Calculated properties

## YAgSe2 in Pnma
r²SCAN results
energy of formation: -1.43 eV/atom

## PdRhTe2 in P-3m1
r²SCAN results
energy of formation: -0.36 eV/atom

## CdTa27WSi8N40 in R3m
r²SCAN results
energy of formation: -1.24 eV/atom

## GeSeS in C2/c
r²SCAN+D4 results
energy of formation: -0.35 eV/atom

## Ti4Ta5W4Al3 in Fm-3m
GGA-PBEsol results
energy of formation: -0.12 eV/atom

## AlCrO3 in P63/mmc
r²SCAN results
energy of formation: -2.83 eV/atom

## CoNiGe2 in Pmn21
r²SCAN results
energy of formation: -0.18 eV/atom

## KNi5Ge3 in P4/mmm
r²SCAN results
energy of formation: -0.20 eV/atom

## TbInSe2 in R-3m
r²SCAN results
energy of formation: -1.51 eV/atom

## Sc3CuZn2N in Imma
r²SCAN results
energy of formation: -0.87 eV/atom

## BeGa2O4 in Cc
r²SCAN results
energy of formation: -2.31 eV/atom

## La17ScZn18Si18 in P-62m
r²SCAN results
energy of formation: -0.70 eV/atom

## HgZn3O4 in P21
r²SCAN+rVV10 results
energy of formation: -1.31 eV/atom

## KBa8Cu8P8 in R3m
r²SCAN+rVV10 results
energy of formation: -0.83 eV/atom

## GeNb2MoS6 in P63/mcm
r²SCAN+rVV10 results
energy of formation: -1.04 eV/atom

## CuAlBPN4 in I-4
r²SCAN results
energy of formation: -0.73 eV/atom

## Ba16SrCu8Te7O48 in P4/mmm
r²SCAN+U results
energy of formation: -2.05 eV/atom

## Zr5As3O in P63/mcm
GGA-PBEsol results
energy of formation: -1.50 eV/atom

## TaPd4PtAu2Bi in Amm2
GGA-PBEsol results
energy of formation: -0.34 eV/atom

## YAl(BO3)2 in R-3
HSE06 results
energy of formation: -3.04 eV/atom

## InAl2P3 in Cmc21
r²SCAN+rVV10 results
energy of formation: -0.60 eV/atom

## Sr3BiN in Pm-3m
r²SCAN results
energy of formation: -1.07 eV/atom

## Cs2Rb6K6Si4Te3F24 in I-4m2
r²SCAN results
energy of formation: -2.98 eV/atom

## GaAlO3 in R32
r²SCAN results
energy of formation: -2.68 eV/atom